Computed values

r2SCAN run on Mg₈Pd₂In₃ [Cmmm, #65] finished: states at the Fermi level per eV per atom of its element (Pd 4d) = 0.074, states at the Fermi level per eV per atom of its element (In 5s) = 0.086, states at the Fermi level per eV per atom of its element (In 5p) = 0.63
r2SCAN run on La₂Ag₃Sn₆ [Cmcm, #63] finished: states at the Fermi level per eV per atom of its element (La 5d) = 0.53, states at the Fermi level per eV per atom of its element (La 4f) = 0.12, states at the Fermi level per eV per atom of its element (Ag 4d) = 0.079, states at the Fermi level per eV per atom of its element (Sn 5s) = 0.041, states at the Fermi level per eV per atom of its element (Sn 5p) = 0.37
r2SCAN run on Ti₂RhPd₅ [Pbam, #55] finished: states at the Fermi level per eV per atom of its element (Ti 3d) = 0.27, states at the Fermi level per eV per atom of its element (Rh 4d) = 0.83, states at the Fermi level per eV per atom of its element (Pd 4d) = 0.36
r2SCAN run on La₅CoRh [P2₁/m, #11] finished: states at the Fermi level per eV per atom of its element (La 5d) = 0.86, states at the Fermi level per eV per atom of its element (La 4f) = 0.083, states at the Fermi level per eV per atom of its element (Co 3d) = 0.28, states at the Fermi level per eV per atom of its element (Rh 4d) = 0.18
r2SCAN run on NiAu7Zn4 [P-1] finished: states at the Fermi level per eV per atom of its element (Ni 3d) = 0.70, states at the Fermi level per eV per atom of its element (Au 5d) = 0.068, states at the Fermi level per eV per atom of its element (Zn 3d) = 0.005
r2SCAN run on MoRu4Ga3 [I4/mmm] finished: states at the Fermi level per eV per atom of its element (Mo 4d) = 0.31, states at the Fermi level per eV per atom of its element (Ru 4d) = 0.37, states at the Fermi level per eV per atom of its element (Ga 4s) = 0.006, states at the Fermi level per eV per atom of its element (Ga 4p) = 0.064
r2SCAN run on VCo₄Al₅ [P4/mmm, #123] finished: states at the Fermi level per eV per atom of its element (V 3d) = 0.62, states at the Fermi level per eV per atom of its element (Co 3d) = 0.20, states at the Fermi level per eV per atom of its element (Al 3p) = 0.064
r2SCAN run on Pd₇P [Aea2, #41] finished: states at the Fermi level per eV per atom of its element (Pd 4d) = 0.46, states at the Fermi level per eV per atom of its element (P 3p) = 0.28
r2SCAN run on Hf₂Ni₂Al [Cmmm, #65] finished: states at the Fermi level per eV per atom of its element (Hf 5d) = 0.81, states at the Fermi level per eV per atom of its element (Ni 3d) = 0.33, states at the Fermi level per eV per atom of its element (Al 3p) = 0.40
r2SCAN run on HfPd₄Zn₃ [Pmma, #51] finished: states at the Fermi level per eV per atom of its element (Hf 5d) = 0.68, states at the Fermi level per eV per atom of its element (Pd 4d) = 0.14, states at the Fermi level per eV per atom of its element (Zn 3d) = 0.006
r2SCAN run on Nb3Rh4In [Pmma] finished: states at the Fermi level per eV per atom of its element (Nb 4d) = 0.99, states at the Fermi level per eV per atom of its element (Rh 4d) = 0.42, states at the Fermi level per eV per atom of its element (In 5s) = 0.018, states at the Fermi level per eV per atom of its element (In 5p) = 0.25
r2SCAN run on Ba₂Ag₂Zn [C2/m, #12] finished: states at the Fermi level per eV per atom of its element (Ba 5d) = 0.91, states at the Fermi level per eV per atom of its element (Ag 4d) = 0.029, states at the Fermi level per eV per atom of its element (Zn 3d) = 0.004